Calculated properties

## sodium uranate(V) [Im-3], metal: Na
r2SCAN meta-GGA results
reduction potential vs. Na: 0.77 V
Na capacity of the first reduction step: 43 mAh/g
oxidation potential vs. Na metal: 2.42 V
theoretical Na capacity of the first oxidation plateau: 43 mAh/g

## NaLuF4 [P1], metal: Na
r2SCAN meta-GGA results
reduction potential vs. Na: 0.00 V
Na capacity of the first reduction step: 0 mAh/g
oxidation potential vs. Na metal: 6.15 V
theoretical Na capacity of the first oxidation plateau: 98 mAh/g

## elpasolite AlNaRb2F6 [Fm-3m], metal: Na
r2SCAN meta-GGA results
reduction potential vs. Na: 0.17 V
Na capacity of the first reduction step: 293 mAh/g
oxidation potential vs. Na metal: 6.47 V
theoretical Na capacity of the first oxidation plateau: 80 mAh/g

## trisodium borate [P-1], metal: Na
r2SCAN meta-GGA results
reduction potential vs. Na: 0.00 V
Na capacity of the first reduction step: 0 mAh/g
oxidation potential vs. Na metal: 2.54 V
theoretical Na capacity of the first oxidation plateau: 157 mAh/g

## Na2O [Fm-3m], metal: Na
r2SCAN meta-GGA results
reduction potential vs. Na: 0.00 V
Na capacity of the first reduction step: 0 mAh/g
oxidation potential vs. Na metal: 1.68 V
theoretical Na capacity of the first oxidation plateau: 432 mAh/g

## Na2TiSbO5F [Pc], metal: Na
r2SCAN meta-GGA results
reduction potential vs. Na: 2.08 V
Na capacity of the first reduction step: 43 mAh/g
oxidation potential vs. Na metal: 3.55 V
theoretical Na capacity of the first oxidation plateau: 57 mAh/g

## LiNa5Si2O7 [P1], metal: Na
r2SCAN meta-GGA results
reduction potential vs. Na: 0.06 V
Na capacity of the first reduction step: 116 mAh/g
oxidation potential vs. Na metal: 2.58 V
theoretical Na capacity of the first oxidation plateau: 123 mAh/g